Simulation summary

Formula & Space group & Functional & Density [g cm⁻³] & Signed distance to the hull of all other phases (positive above) [meV/atom] & Cohesive energy (E$_{coh}$) [eV/atom] \\
\hline
Hf$_{11}$NiO$_{24}$ & P$\bar{1}$, triclinic & r²SCAN & 9.76 & 49 & 7.48 \\